At the ωB97M-V/SMD//B3LYP-D4 level, the aqueous cleavage of the Si-O bond of Si(OSiH3)2F-OSiH3 (a cluster model of SiO2) by water (helped by acetic acid) (3 further explicit waters, etchant at 1 mol/L, associative path) (remark: this method missed its lab check) shows a Gibbs energy barrier at 25 °C (largest rise from the reactants or any minimum reached first) of 64.4 kJ/mol, a log10 of the Eyring rate per bond in s⁻¹ (25 °C, 1 mol/L of etchant) of 1.5 and a log10 of the second-order Eyring rate constant per bond in L mol⁻¹ s⁻¹ (25 °C, dilute limit) of 1.5.
At the r²SCAN-D4/SMD//B3LYP-D4 level, Si–N bond cleavage in the silicon oxynitride cluster model Si(OSiH$_3$)$_2$(NH$_2$)-NHSiH$_3$ by H$_2$PO$_4$⁻ in aqueous solution (3 further explicit waters, etchant at 1 mol/L, an alternative to the lowest path found, associative path) (remark: this method missed its lab check; ωB97M-V's Si-N barriers are far below those from measured etch rates) shows a Gibbs energy barrier at 25 °C (largest rise from the reactants or any minimum reached first) of 40.1 kJ/mol.
According to ωB97M-V/SMD//B3LYP-D4, the aqueous cleavage of the Si-N bond of SiCl(OH)2-NHSiH3 (a cluster model of nitride with leftover Cl) by F⁻ with NH4⁺ (3 further explicit waters, etchant at 1 mol/L, its parts already together, associative path) (remark: this method missed its lab check; ωB97M-V's Si-N barriers are far below those from measured etch rates) has a Gibbs energy barrier at 25 °C (largest rise from the reactants or any minimum reached first) of 66.1 kJ/mol and a log10 of the Eyring rate per bond in s⁻¹ (25 °C, 1 mol/L of preassociated etchant) of 1.2.
According to ωB97M-V/C-PCM//B3LYP-D4, the wet-etch reaction in which liquid water breaks the Si-Si bond of silicon modeled as a SiH(SiH$_3$)$_2$-SiH$_3$ cluster (4 further explicit waters, in pure water, direct path with no adduct) (remark: this method missed its lab check) has a Gibbs energy barrier at 25 °C (largest rise from the reactants or any minimum reached first) of 160.3 kJ/mol and a log10 of the Eyring rate per bond in s⁻¹ (25 °C, in pure water) of -15.3.
At the ωB97M-V/SMD//B3LYP-D4 level, aqueous oxidation of an edge SiHF-Si linkage in an H-terminated 10-atom Si cluster that represents the (100) surface, by peracetic acid in the presence of HF (3 further explicit waters, etchant at 1 mol/L, its parts already together, an alternative to the lowest path found, one-step oxidation) (remark: this method missed its lab check) shows a Gibbs energy barrier at 25 °C (largest rise from the reactants or any minimum reached first) of 78.1 kJ/mol.
According to ωB97M-V/C-PCM//B3LYP-D4, the aqueous Si(OH)$_3$-OSi(OH)$_3$ + HF reaction (Si–O cleavage, SiO$_2$ cluster model) (6 further explicit waters, etchant at 1 mol/L, associative path) (remark: this method missed its lab check) has a Gibbs energy barrier at 25 °C (largest rise from the reactants or any minimum reached first) of 55.5 kJ/mol and a log10 of the Eyring rate per bond in s⁻¹ (25 °C, 1 mol/L of etchant) of 3.1.
According to r²SCAN-D4/SMD//B3LYP-D4, H$_3$PO$_4$-assisted hydrolysis of the Si–N bond in the SiBN cluster model SiF$_3$-NHBH$_2$ in aqueous solution (3 further explicit waters, etchant at 1 mol/L, associative path) (remark: this method missed its lab check; ωB97M-V's Si-N barriers are far below those from measured etch rates) has a Gibbs energy barrier at 25 °C (largest rise from the reactants or any minimum reached first) of 52.2 kJ/mol and a log10 of the Eyring rate per bond in s⁻¹ (25 °C, 1 mol/L of etchant) of 3.6.
At the PBE0-D3(BJ)/SMD//B3LYP-D4 level, the aqueous oxidation of the Si-H bond of SiF3-H by peracetic acid with HF (3 further explicit waters, etchant at 1 mol/L, its parts already together, multistep oxidation) (remark: this method missed its lab check) shows a Gibbs energy barrier at 25 °C (largest rise from the reactants or any minimum reached first, even off the path) of 67.5 kJ/mol and a log10 of the Eyring rate per bond in s⁻¹ (25 °C, 1 mol/L of preassociated etchant) of 1.0.
At the ωB97M-V/SMD//B3LYP-D4 level, the Si-N bond-breaking reaction in wet etching of silicon nitride by aqueous F⁻ (cluster model Si(NH$_2$)$_2$(OH)-NHSiH$_3$) (2 further explicit waters, etchant at 1 mol/L, associative path) (remark: this method missed its lab check; ωB97M-V's Si-N barriers are far below those from measured etch rates) shows a Gibbs energy barrier at 25 °C (largest rise from the reactants or any minimum reached first) of 60.6 kJ/mol, a log10 of the Eyring rate per bond in s⁻¹ (25 °C, 1 mol/L of etchant) of 2.2 and a log10 of the second-order Eyring rate constant per bond in L mol⁻¹ s⁻¹ (25 °C, dilute limit) of 2.2.
At the LC-ωPBE-D3(BJ)/SMD//B3LYP-D4 level, aqueous-phase Si–N bond breaking by H$_3$PO$_4$ in silicon nitride modeled by the Si(OH)$_3$-NHSiH$_3$ cluster (6 further explicit waters, etchant at 1 mol/L, associative path) (remark: this method missed its lab check; ωB97M-V's Si-N barriers are far below those from measured etch rates) shows a Gibbs energy barrier at 25 °C (largest rise from the reactants or any minimum reached first) of 38.1 kJ/mol and a log10 of the Eyring rate per bond in s⁻¹ (25 °C, 1 mol/L of etchant) of 6.1.
At the r²SCAN-D4/SMD//B3LYP-D4 level, Si-Sn bond oxidation in SiGeSn (modeled as a Si(OH)$_3$-SnH$_3$ cluster) by peracetic acid (PAA) in aqueous solution (3 further explicit waters, etchant at 1 mol/L, a second alternative to the lowest path found, multistep oxidation) (remark: this method missed its lab check) shows a Gibbs energy barrier at 25 °C (largest rise from the reactants or any minimum reached first) of 64.6 kJ/mol.
According to r²SCAN-D4/SMD//B3LYP-D4, SiGe cluster model Si(GeH$_3$)$_3$-H undergoing Si-H oxidation by H$_2$O$_2$ in water (3 further explicit waters, etchant at 1 mol/L, an alternative to the lowest path found, one-step oxidation) (remark: this method missed its lab check) has a Gibbs energy barrier at 25 °C (largest rise from the reactants or any minimum reached first) of 110.5 kJ/mol.
According to ωB97M-V/C-PCM//B3LYP-D4, neutral Si–N hydrolysis of SiF$_3$-NHSiH$_3$ (Si3N4 cluster model) in water (4 further explicit waters, in pure water, associative path) (remark: this method missed its lab check; rough, as its top isn't a saddle; ωB97M-V's Si-N barriers are far below those from measured etch rates) has a Gibbs energy barrier at 25 °C (largest rise from the reactants or any minimum reached first) of 31.0 kJ/mol and a log10 of the Eyring rate per bond in s⁻¹ (25 °C, in pure water) of 7.4.
At the r²SCAN-D4/SMD//B3LYP-D4 level, NH$_3$-assisted hydrolysis of the Si–Ge bond in the SiGe cluster model Si(GeH$_3$)$_3$-GeH$_3$ in aqueous solution (3 further explicit waters, etchant at 1 mol/L, associative path) (remark: this method missed its lab check; ωB97M-V's barriers for Ge and SiGe are far above those from measured etch rates) shows a Gibbs energy barrier at 25 °C (largest rise from the reactants or any minimum reached first) of 83.5 kJ/mol and a log10 of the Eyring rate per bond in s⁻¹ (25 °C, 1 mol/L of etchant) of -1.8.
At the LC-ωPBE-D3(BJ)/SMD//B3LYP-D4 level, the aqueous cleavage of the Ga-O bond of Ga(OH)2(H2O)-OIn(OH)2(H2O) (a cluster model of an oxide of In, Ga, Zn or Sn, such as IGZO or ITO) by oxalic acid (3 further explicit waters, etchant at 1 mol/L, a path on which the metal first binds the new group) (remark: this method missed its lab check; the metal has fewer neighbors than in many solids, so may react far more easily than its film; the metal may hold too few waters; ωB97M-V's barriers on metals are below measured ones; forms with a further bridge, which can be much lower, were left out) shows a Gibbs energy barrier at 25 °C (largest rise from the reactants or any minimum reached first) of 51.2 kJ/mol and a log10 of the Eyring rate per bond in s⁻¹ (25 °C, 1 mol/L of etchant) of 3.8.
At the PBE0-D3(BJ)/SMD//B3LYP-D4 level, Ge-Sn bond oxidation in GeSn (modeled as a Ge(OH)$_3$-SnH$_3$ cluster) by peracetic acid (PAA) in aqueous solution (3 further explicit waters, etchant at 1 mol/L, an alternative to the lowest path found, multistep oxidation) (remark: this method missed its lab check) shows a Gibbs energy barrier at 25 °C (largest rise from the reactants or any minimum reached first) of 97.6 kJ/mol.
According to r²SCAN-D4/SMD//B3LYP-D4, the breaking of the Si-N bond in a cluster model of SiCN, SiF$_3$-NHCH$_3$, on reaction with OH⁻ in the aqueous phase (3 further explicit waters, etchant at 1 mol/L, an alternative to the lowest path found, associative path) (remark: this method missed its lab check; ωB97M-V's Si-N barriers are far below those from measured etch rates) has a Gibbs energy barrier at 25 °C (largest rise from the reactants or any minimum reached first) of 35.4 kJ/mol.
At the LC-ωPBE-D3(BJ)/SMD//B3LYP-D4 level, the aqueous cleavage of the Ge-Si bond of GeH2-Si on an edge of a ten-atom cage cut from silicon and capped with H, as on a (100) face, with Si elsewhere (a cluster model of SiGe) by HF2⁻ (3 further explicit waters, etchant at 1 mol/L, direct path with no adduct) (remark: this method missed its lab check; ωB97M-V's barriers for Ge and SiGe are far above those from measured etch rates) shows a Gibbs energy barrier at 25 °C (largest rise from the reactants or any minimum reached first) of 172.7 kJ/mol and a log10 of the Eyring rate per bond in s⁻¹ (25 °C, 1 mol/L of etchant) of -17.5.
At the PBE0-D3(BJ)/SMD//B3LYP-D4 level, Si-O bond cleavage in SiF$_3$-OPO(OH)$_2$ (a PSG cluster model) by HF/H$_3$O⁺ in aqueous solution (3 further explicit waters, etchant at 1 mol/L, its parts already together, associative path) (remark: this method missed its lab check) shows a Gibbs energy barrier at 25 °C (largest rise from the reactants or any minimum reached first) of 26.2 kJ/mol and a log10 of the Eyring rate per bond in s⁻¹ (25 °C, 1 mol/L of preassociated etchant) of 8.2.
At the ωB97M-V/SMD//B3LYP-D4 level, the reaction of HF with the zirconium silicate model compound Zr(OSiH$_3$)$_2$(OH)-OSiH$_3$ to break the Zr–O bond under aqueous conditions (3 further explicit waters, etchant at 1 mol/L, a path on which the metal first binds the new group) (remark: this method missed its lab check; the metal has fewer neighbors than in many solids, so may react far more easily than its film; the metal may hold too few waters; ωB97M-V's barriers on metals are below measured ones; forms with a further bridge, which can be much lower, were left out) shows a Gibbs energy barrier at 25 °C (largest rise from the reactants or any minimum reached first) of 56.5 kJ/mol and a log10 of the Eyring rate per bond in s⁻¹ (25 °C, 1 mol/L of etchant) of 2.9.
At the PBE0-D3(BJ)/SMD//B3LYP-D4 level, aqueous-phase B–O bond breaking in the B(OH)F-OSi(OH)$_3$ borosilicate-glass cluster model by anionic HF$_2$⁻ with NH$_4$⁺ (3 further explicit waters, etchant at 1 mol/L, its parts already together, associative path) (remark: this method missed its lab check; rough, as its top isn't a saddle) shows a Gibbs energy barrier at 25 °C (largest rise from the reactants or any minimum reached first, even off the path) of 48.8 kJ/mol and a log10 of the Eyring rate per bond in s⁻¹ (25 °C, 1 mol/L of preassociated etchant) of 4.2.
At the r²SCAN-D4/SMD//B3LYP-D4 level, the Si-O hydrolysis step in acidic wet etching of SiO$_2$ (modeled by the SiF$_3$-OSi(OH)$_3$ cluster) with aqueous H$_3$O⁺ (1 further explicit water, etchant at 1 mol/L, associative path) (remark: this method missed its lab check; a lower path may exist; with so few waters the barrier may be far off) shows a Gibbs energy barrier at 25 °C (largest rise from the reactants or any minimum reached first) of 101.5 kJ/mol and a log10 of the Eyring rate per bond in s⁻¹ (25 °C, 1 mol/L of etchant) of -5.0.
At the r²SCAN-D4/SMD//B3LYP-D4 level, the scission of the Si-N bond of SiF$_3$-NHSiH$_3$ (a Si3N4 model cluster) by HF$_2$⁻ in aqueous solution (2 further explicit waters, etchant at 1 mol/L, associative path) (remark: this method missed its lab check; a deeper minimum may come first, from which it would be higher; ωB97M-V's Si-N barriers are far below those from measured etch rates) shows a Gibbs energy barrier at 25 °C (largest rise from the reactants or any minimum reached first) of 31.3 kJ/mol and a log10 of the Eyring rate per bond in s⁻¹ (25 °C, 1 mol/L of etchant) of 7.3.